{"formula": "amino-functionalized (001) facet of monoclinic-phase HfO2, carrying 3.8 NH2 bridges and 3.8 OH bridges per nm²", "case": "N atom (bonded to 2 H and N; accepting an H bond from N, donating an H bond to O) of intact adsorbed N2H4, adsorbed at an areal density of 0.95/nm²", "xc": "PBEsol ΔSCF on r2SCAN+rVV10 geometries", "remark": "not checked against measurements; the surface is metastable, as it has a lower form", "chemical shift ΔE_b of the nitrogen 1s binding energy relative to nitrogen bonded to 2 hydrogen atoms and to nitrogen in N2H4 vapour [eV]": -1.04}
{"formula": "polar Pca2₁ phase of Hf0.75Zr0.25O2 with 12.5 cat.% Gd and compensating vacancies on 3.12% of O sites", "case": "fully relaxed (zero stress), one Hf21Zr7Gd4O62 SQS realization, single ferroelectric domain, Voigt axes 1 ∥ long lattice vector and 3 ∥ P counted from fluorite", "xc": "DFT (PBEsol)", "remark": "not checked against measurements", "elastic tensor component C44 [GPa]": 72, "elastic tensor component C55 [GPa]": 57, "elastic tensor component C66 [GPa]": 96}